DFT results

Compound	System	Method	Remark	Surface segregation energy from an interstitial site in bulk Cu, solute at its most stable site on either fracture surface (negative if bound) [eV]
nitrogen at the [1-10] tilt Σ11 (113) symmetric coincidence-site-lattice grain boundary in FCC Cu	one solute atom per 0.85 nm²	DFT-r2SCAN	not checked against measurements	-1.18